DFT results

[HSEsol] Ag2RuCO2F6 [P-1, triclinic] (remark: the magnetic order is undecided): largest atom-resolved magnetic moment = 1.17 μB, μ0M = 0.00 T